Simulation summary

- BiSn₂Ba (No. 123): DFT-r2SCAN fraction of incident solar radiation absorbed by a flat surface 23 %, −ε_1/ε_2 at 532 nm 1.48, 532 nm reflectivity 77 %, daylight transmittance at a film thickness of 10 nm 25 %, ΔR between polarizations at 532 nm 3 points